{"compound": "orthorhombic KTiTaO5", "space_group": "Pnma, No. 62", "system": "pair: Ta Ti", "method": "a learned potential, in random cells that it relaxed and DFT didn't", "ordering energy ΔE_ord from a machine-learned interatomic potential, in cells optimised with that potential and not with DFT [meV per atom]": 15}
{"compound": "Co2Ni5Al", "space_group": "P4/mmm", "system": "pair: Co Ni", "method": "a learned potential, in random cells that it relaxed and DFT didn't", "ordering energy ΔE_ord from a machine-learned interatomic potential, in cells optimised with that potential and not with DFT [meV per atom]": 31}
{"compound": "triclinic Cr2Ti2O7", "space_group": "P-1, No. 2", "system": "pair: Cr Ti", "method": "a learned potential, in random cells that it relaxed and DFT didn't", "ordering energy ΔE_ord from a machine-learned interatomic potential, in cells optimised with that potential and not with DFT [meV per atom]": 21}
{"compound": "trigonal Fe2Co3Al", "space_group": "P-3m1, No. 164", "system": "pair: Al Fe", "method": "a learned potential, in random cells that it relaxed and DFT didn't", "ordering energy ΔE_ord from a machine-learned interatomic potential, in cells optimised with that potential and not with DFT [meV per atom]": 11}
{"compound": "AgTaMoS4", "space_group": "Cmcm", "system": "pair: Mo Ta", "method": "a learned potential, in random cells that it relaxed and DFT didn't", "ordering energy ΔE_ord from a machine-learned interatomic potential, in cells optimised with that potential and not with DFT [meV per atom]": 12}
{"compound": "tetragonal Fe3NiAl4", "space_group": "P4/mmm, No. 123", "system": "pair: Fe Ni", "method": "a learned potential, in random cells that it relaxed and DFT didn't", "ordering energy ΔE_ord from a machine-learned interatomic potential, in cells optimised with that potential and not with DFT [meV per atom]": -1}